DFT results

Calculations on a free-standing [111] NW (diameter 0.59 nm) of Pt-Al compound PtAl in P213, No. 198 (16 atoms per repeat, as Al8Pt8, 300 K, current along the wire) with RPBE on rescaled r2SCAN geometries (remark: not checked against measurements; partly reconstructed from the ideal cut) yield a ballistic conductance of 1.26 G₀, a ballistic conductance per cross-sectional area of 0.347 ×10¹⁵ S/m², a ratio to the bulk's ballistic conductance per area of 1.49 and a ratio to the bulk's conductivity (at the same constant relaxation time) of 0.808.

With HSE06 + one-dimensional multiphonon theory, we obtain for a substitutional sulfur impurity at the oxygen site (S_{O}) in sapphire (Al2O3) (net spin 0 μB at charge +2 and 1 μB at charge +1) (remark: one charge is never the lowest (negative U); a lower electronic state was found; one vibration describes it poorly; other routes probably dominate; such values missed their lab check badly, and real capture can be far faster) a direct multiphonon capture cross-section at 300 K (electron capture at charge +2) of 5.6e-22 cm², a direct multiphonon capture cross-section at 150 K (electron capture at charge +2) of 6.2e-22 cm², a direct multiphonon capture cross-section at 450 K (electron capture at charge +2) of 1.2e-21 cm², a direct multiphonon capture coefficient at 300 K (electron capture at charge +2) of 1.1e-14 cm³/s and an activation energy of the capture cross-section near 300 K (electron capture at charge +2) of 0.02 eV.

Calculations on a Si atom (bonded to 3 Cl, and to O of the surface) of intact adsorbed SiHCl3 on bare amorphous InGaZnO4 (coverage 0.86 per nm²) with r2SCAN ΔSCF on r2SCAN+rVV10 geometries (remark: not checked against measurements; one small patch, and a learned potential made the glass; partly dissociated, with a bond stretched by over 18%; at best metastable, as a reacted form is lower) yield a core-level Si 2p3/2 binding-energy shift (relative to Si bonded to H and 3 Cl in gaseous SiHCl3) of -0.28 eV, an initial-state part of the Si 2p3/2 shift (relative to Si bonded to H and 3 Cl in gaseous SiHCl3) of 1.19 eV and a final-state (screening) part of the Si 2p3/2 shift (relative to Si bonded to H and 3 Cl in gaseous SiHCl3) of -1.47 eV.

Calculations on an O atom (neighbours Ga at 1.81 Å (which has 4 O), Zn at 1.92 Å (4 O), In at 2.23 Å (5 O); 3.45 Å from the defect) at an O vacancy (charge 0; the missing O was bonded to 2 In and 2 Zn; nearest metals In at 1.7 Å, In at 2.2 Å, Zn at 2.2 Å, Zn at 2.6 Å and In at 3.4 Å) in amorphous In-Ga-Zn-O (In:Ga:Zn = 4:2:3) with r2SCAN with half a core hole (remark: such values missed their lab check; a learned potential made the glass) yield a shift of the onset of the O K-edge absorption (relative to the same atom without the defect) of -0.68 eV and a shift of the centroid of the O K-edge absorption (relative to the same atom without the defect) of 0.37 eV.

With r2SCAN+rVV10, we obtain for a shorted BaTiO3 FeCAP (P4mm phase, (001) orientation) with RuO2-terminated SrRuO3(001) on both sides (13 cation planes thick, ending in BaO, cubic perovskite SrRuO3 strained to fit the film, abrupt single-domain model) (remark: this method missed its lab check; sensitive to spin; includes any change in the interface's bonding) a change in the electron barrier on polarization switching (pointing away from the electrode minus toward it) of 0.55 eV, a change in the electron barrier on polarization switching (pointing away from the electrode minus toward it, scaled to a thick film) of 1.39 eV and an effective screening length of 0.178 Å.

Calculations on Mg-Ta co-doped wurtzite AlN with 25% Mg and 12.5% Ta on the cation sites ((0001) film at +1% biaxial strain, one quasi-random Al30Mg12Ta6N48 cell, lowest unconstrained path found for polarization reversal in 48 formula units) with HSE06 on r2SCAN+rVV10 geometries (remark: not checked against measurements) yield a switching barrier of 56.9 meV per formula unit.

With LDA, we obtain for polar Pca2₁ Hf0.5Zr0.5O2 containing Ca on 3.12% of cation sites together with compensating O-site vacancies on 1.56% of O sites ((111) film at +1% biaxial strain, one quasi-random Zr16Hf15CaO63 cell, uniform polarization reversal with oxygen crossing the cation planes, through Pbcm) (remark: not checked against measurements) a switching barrier of 155.7 meV per formula unit, an energy of the reversed state relative to the start, with the dopants left in place of 0.1 meV per formula unit and a spontaneous polarization (half the charge switched along c) of 67.0 μC/cm².

With r²SCAN, we obtain for an O atom (bonded to 3 Ga; 3.35 Å from the defect) at an O vacancy holding one H (charge +1; as H on metal; the missing O was bonded to 3 Ga; nearest metals Ga at 1.7 Å, Ga at 1.8 Å, Ga at 2.4 Å, Ga at 3.0 Å and Ga at 3.1 Å) in Ga2O3 (amorphous) (remark: such values missed their lab check; a learned potential made the glass; includes a lasting rearrangement of the glass) a quadrupole coupling C_Q of ¹⁷O of 4.07 MHz and a field-gradient asymmetry η of 0.86.

Calculations on SiIOH adsorbed on Si-terminated tetragonal MoSi2(112) with optB88-vdW//rev-vdW-DF2 (remark: the same calculation in rev-vdW-DF2 missed its lab check) yield a formation energy (against H2O(g), SiH4(g), HI(g) and H2(g)) of -2.34 eV.

Calculations on CH3C(CH2)CH2 adsorbed on Al/Ni-terminated NiAl(110) with RPBE//rev-vdW-DF2 (remark: the same calculation in rev-vdW-DF2 missed its lab check) yield a formation energy (against CH4(g) and H2(g)) of 4.63 eV.

With HSE, we obtain for Al on Si's site next to N on Si's site in diamond cubic Si in Fd-3m (in its lowest form at each charge) a relaxation volume (charge 0) of -22.6 Å³, a slope of the formation energy with tensile biaxial strain in the (001) plane (charge 0) of 174 meV/%, a slope of the formation energy with tensile strain under uniaxial stress along [110] (charge 0, minimum over orientations) of 77 meV/% and a slope of the formation energy with tensile strain under uniaxial stress along [110] (charge 0, maximum over orientations) of 86 meV/%.

With r2SCAN ΔSCF, we obtain for a random atom in amorphous In-Ga-Zn-O (In:Ga:Zn = 1:4:1) (defect-free) (remark: not checked against measurements; a learned potential made the glass) a core-level In 3d binding-energy shift (relative to its element's mean in the defect-free film, highest of 4 sites) of 0.12 eV, a scatter (1σ) of the core-level In 3d binding-energy shift (over 4 sites) of 0.26 eV, a core-level O 1s binding-energy shift (relative to its element's mean in the defect-free film, mean over 16 sites) of 0.19 eV, a core-level O 1s binding-energy shift (relative to its element's mean in the defect-free film, lowest of 16 sites) of -0.40 eV, a core-level O 1s binding-energy shift (relative to its element's mean in the defect-free film, highest of 16 sites) of 1.09 eV and a scatter (1σ) of the core-level O 1s binding-energy shift (over 16 sites) of 0.43 eV.